DFT (PBEsol) run on SiO2(101) (α-cristobalite, 4.9 single silanols/nm²), band of the antisymmetric deformation of CH3 bonded to N (mixed with the umbrella of CH3 bonded to N; 8 modes per cell) at the reacting site after the step O-H* + SiMe2(NMe2)2 → O-SiMe(NMe2)2* + CH4, 1.6 nm² cell (remark: such values missed their lab check in r2SCAN+rVV10; the product may have lower forms) finished: ω_harm (intensity-weighted mean) = 1427 cm^-1
rev-vdW-DF2 run on H-terminated Si(100)-(2×1) (one H per dimer atom), band of the N-C stretch of CH2 bonded to C and N (mixed with the N-C stretch of CH3 bonded to N; skeletal bend at Hf bonded to three N and Si; the higher in wavenumber of 2 such; 3 modes per cell) at the reacting site after the step Si-H* + Hf(NEtMe)4 → Si-Hf(NEtMe)3* + HNEtMe, 1.2 nm² cell (remark: the product may have lower forms) finished: ω_harm (intensity-weighted mean) = 1154 cm^-1